Q: What does PET-OMat-S (machine-learned potential) give for TaTiRh2Cu8 (P-4m2, No. 115)?
A: The mixing energy relative to TaRhCu4 and TiRhCu4 in the F-43m structure is -1.458 meV atom⁻¹.